DFT results

[HSE06+D3] CNH6F in R3m, No. 160: cell volume per atom = 8.2 Å³/atom
[r2SCAN] Ge2O7Sr3 in I4/mmm, No. 139: electron effective mass = 0.37 m_e
[MACE-MPA-0 (machine-learned potential)] PdSiTi in Pnma, No. 62: bulk elastic modulus = 162 GPa
[PBEsol+SOC] PuH3 in P63/mmc: magnetization M = 1.13 μB/atom